First-principles data

| formula | symmetry | functional | volume [Å³ per atom] |
|---|---|---|---|
| K2Ca2IrO6 | #12 | r2SCAN meta-GGA | 16 |